- (1 0 1)-oriented AgNi2Zr2 surface in P4/mbm, 8.9-Å-thick slab: r2SCAN+rVV10 calculated band gap 0.00 eV
- (11-20)-oriented ZnCd2MgS4 surface in R3m, 4.0-Å-thick slab: r2SCAN calculated band gap 2.67 eV
- SnZn2GeAs4 in I-4: HSE06 calculated band gap 0.83 eV
- (10-10)-oriented Al3RuTi2 surface in P6_3/mmc, 4.4-Å-thick slab: HSE06 calculated band gap 0.00 eV
- (1 1 0)-oriented ZnAgTe2 surface in I-42d, 4.4-Å-thick slab: HSE06 calculated band gap 0.00 eV
- (1 1 0)-oriented Zn3Au2Y3 surface in Cmcm, 8.1-Å-thick slab: HSE12 calculated band gap 0.00 eV
- ThSrCl6 in R-3: HSE06 calculated band gap 6.63 eV
- (1 0 0)-oriented GaNiV4 surface in Cmmm, 7.8-Å-thick slab: PBEsol calculated band gap 0.00 eV